DFT results

Within r2SCAN meta-GGA, NaBe4TaO7 (P63mc) is found to have a calculated energy band gap of 4.67 eV.
Within HSE06 hybrid DFT, Pd2CsSb (Pmmn) is found to have a calculated energy band gap of 0.00 eV.
Ru4ZrHfSi2 (P4/mmm) was studied in HSE06 hybrid DFT, where its calculated energy band gap equals 0.89 eV.
S4O11 (P1) was studied in r2SCAN meta-GGA, where its calculated energy band gap equals 3.55 eV.
OsPPo (P21/c) was studied in HSE06 hybrid DFT, where its calculated energy band gap equals 1.25 eV.
Mo2CuSbO8 (C2/c) was studied in r2SCAN meta-GGA, where its calculated energy band gap equals 0.76 eV.
AlBiBa2SeS4 (Pnma) was studied in HSE06 hybrid DFT, where its calculated energy band gap equals 3.11 eV.
CuBaLiSiTe4 (I-4) was studied in HSEsol, where its calculated energy band gap equals 1.23 eV.
Bi4CaO9 (P-3) was studied in HSE06 hybrid DFT, where its calculated energy band gap equals 0.51 eV.
Ti5Hg3Br10 (Cm) (start: r²SCAN) was studied in GW (G0W0 from r2SCAN), where its calculated energy band gap equals 1.01 eV.
Ti2VN3 (C2/m) was studied in r2SCAN meta-GGA, where its calculated energy band gap equals 0.00 eV.
Within HSE06 hybrid DFT, lithium perrhenate (Cmcm) is found to have a calculated energy band gap of 5.54 eV.